Simulation summary

MgRhH (P4/mmm) by phonons alone in r2SCAN, at 300 K -> mean free path of electrons at 300 K in r2SCAN 23.5 nm
Mo3Zn2C (P4132) by DFT (r2SCAN) -> spin polarisation of the current, negative for the minority spin 0.0 %, lowest plasma frequency of any direction 1.20 eV, highest plasma frequency of any direction 1.20 eV, resistivity times mean free path 73.6 10⁻¹⁶ Ω m², resistivity times mean free path, along the best axis 73.6 10⁻¹⁶ Ω m², resistivity times mean free path, along the worst axis 73.6 10⁻¹⁶ Ω m²
Cs4Pb4Cl3F9 (P4mm) by hybrid DFT (HSE06) -> theoretical least direct gap 4.36 eV
CaZnPb (P63mc) by DFT (r2SCAN) -> share of sunlight that a flat surface absorbs 43 %, plasmonic quality −ε1/ε2 at 532 nm 0.31, reflectance at 532 nm 70 %, transmittance of daylight through a film 10 nm thick 8 %, contrast of the reflectance between polarisations at 532 nm 9 points, ratio of the second-greatest to the greatest of the three principal plasma energies 1